Computed values

r2SCAN run on Ba5Nb2O10 (Cmc21) finished: electron effective mass for density of states calculations = 1.2 m₀, effective density of states for electrons at room temperature = 3.2e+19 cm^-3, energy offset of the second conduction band from the first = 0.05 eV, effective hole mass = 23 m₀, valence band DOS mass = 18 m₀, valence band effective density of states Nv at room temperature = 2e+21 cm^-3
r2SCAN run on Ca3GeS4 (Pmm2) finished: electron effective mass for density of states calculations = 1.0 m₀, effective density of states for electrons at room temperature = 2.6e+19 cm^-3, energy offset of the second conduction band from the first = 1.26 eV, effective hole mass = 0.60 m₀, valence band DOS mass = 1.4 m₀, valence band effective density of states Nv at room temperature = 4.2e+19 cm^-3
r2SCAN+rVV10 run on Rb2CaCdBr6 (#14) finished: electron effective mass for density of states calculations = 0.46 m₀, effective density of states for electrons at room temperature = 7.9e+18 cm^-3, energy offset of the second conduction band from the first = 0.29 eV, effective hole mass = 5.4 m₀, valence band DOS mass = 11 m₀, valence band effective density of states Nv at room temperature = 9e+20 cm^-3
r2SCAN+U run on CePaV2O8 (#5) finished: electron effective mass for density of states calculations = 12 m₀, effective density of states for electrons at room temperature = 1.1e+21 cm^-3, gap to the next-higher conduction band in the same spin channel = 0.04 eV, separation between Ec↑ and Ec↓ = 0.36 eV, effective hole mass = 5.4 m₀, valence band DOS mass = 5.9 m₀
r2SCAN+rVV10 run on Ca4O3(OH)2 (#164) finished: electron effective mass for density of states calculations = 2.2 m₀, effective density of states for electrons at room temperature = 8.3e+19 cm^-3, energy offset of the second conduction band from the first = 0.76 eV, effective hole mass = 2.5 m₀, valence band DOS mass = 4.1 m₀, valence band effective density of states Nv at room temperature = 2.1e+20 cm^-3
r2SCAN run on Rb4CdSi2O7 (#2) finished: electron effective mass for density of states calculations = 0.55 m₀, effective density of states for electrons at room temperature = 1e+19 cm^-3, energy offset of the second conduction band from the first = 1.85 eV, effective hole mass = 10 m₀, valence band DOS mass = 15 m₀, valence band effective density of states Nv at room temperature = 1.5e+21 cm^-3
r2SCAN+U run on AcGeMoO6 (#149) finished: electron effective mass for density of states calculations = 11 m₀, effective density of states for electrons at room temperature = 9.1e+20 cm^-3, gap to the next-higher conduction band in the same spin channel = 0.04 eV, effective hole mass = 4.0 m₀, valence band DOS mass = 4.2 m₀, valence band effective density of states Nv at room temperature = 2.2e+20 cm^-3
r2SCAN run on OsBeSi (#107) finished: electron effective mass for density of states calculations = 1.4 m₀, effective density of states for electrons at room temperature = 4.1e+19 cm^-3, energy offset of the second conduction band from the first = 2.27 eV, effective hole mass = 0.31 m₀, valence band DOS mass = 0.86 m₀, valence band effective density of states Nv at room temperature = 2e+19 cm^-3
r2SCAN run on Na3Np3HfS8 (#166) finished: electron effective mass for density of states calculations = 0.32 m₀, effective density of states for electrons at room temperature = 4.5e+18 cm^-3, gap to the next-higher conduction band in the same spin channel = 0.26 eV, separation between Ec↑ and Ec↓ = 0.44 eV, effective hole mass = 1.2 m₀, valence band DOS mass = 2.7 m₀
r2SCAN+rVV10 run on Rb2PuI2Cl4 (C2/m) finished: electron effective mass for density of states calculations = 10 m₀, effective density of states for electrons at room temperature = 8.2e+20 cm^-3, gap to the next-higher conduction band in the same spin channel = 0.24 eV, effective hole mass = 3.6 m₀, valence band DOS mass = 4.3 m₀, valence band effective density of states Nv at room temperature = 2.2e+20 cm^-3
r2SCAN+rVV10 run on SmOBr (P4/nmm) finished: electron effective mass for density of states calculations = 0.74 m₀, effective density of states for electrons at room temperature = 1.6e+19 cm^-3, energy offset of the second conduction band from the first = 0.31 eV, effective hole mass = 1.9 m₀, valence band DOS mass = 3.8 m₀, valence band effective density of states Nv at room temperature = 1.8e+20 cm^-3
r2SCAN+rVV10 run on Cs2Re2S5 (#167) finished: electron effective mass for density of states calculations = 4.5 m₀, effective density of states for electrons at room temperature = 2.4e+20 cm^-3, energy offset of the second conduction band from the first = 0.00 eV, valence band DOS mass = 18 m₀, valence band effective density of states Nv at room temperature = 1.9e+21 cm^-3, energy offset between the first and second valence bands = 0.00 eV
r2SCAN+rVV10 run on BiInSe3 (#160) finished: electron effective mass for density of states calculations = 0.86 m₀, effective density of states for electrons at room temperature = 2e+19 cm^-3, energy offset of the second conduction band from the first = 1.27 eV, effective hole mass = 0.57 m₀, valence band DOS mass = 1.5 m₀, valence band effective density of states Nv at room temperature = 4.6e+19 cm^-3
r2SCAN+rVV10 run on TeSe2 (#166) finished: electron effective mass for density of states calculations = 0.099 m₀, effective density of states for electrons at room temperature = 7.8e+17 cm^-3, energy offset of the second conduction band from the first = 0.92 eV, effective hole mass = 0.60 m₀, valence band DOS mass = 2.4 m₀, valence band effective density of states Nv at room temperature = 9.4e+19 cm^-3
r2SCAN+rVV10 run on C6H14Cl6N2Pt (#166) finished: electron effective mass for density of states calculations = 11 m₀, effective density of states for electrons at room temperature = 9.6e+20 cm^-3, energy offset of the second conduction band from the first = 0.00 eV, effective hole mass = 9.0 m₀, valence band DOS mass = 10 m₀, valence band effective density of states Nv at room temperature = 8.2e+20 cm^-3
r2SCAN+rVV10 run on CaGaNpCl6 (#163) finished: electron effective mass for density of states calculations = 32 m₀, effective density of states for electrons at room temperature = 4.6e+21 cm^-3, gap to the next-higher conduction band in the same spin channel = 0.00 eV, separation between Ec↑ and Ec↓ = 0.82 eV, effective hole mass = 44 m₀, valence band DOS mass = 15 m₀